Q: What does r2SCAN+rVV10 give for KAu3Ga4 (P4/mmm, #123)?
A: The cell volume per atom is 21 Å^3/atom.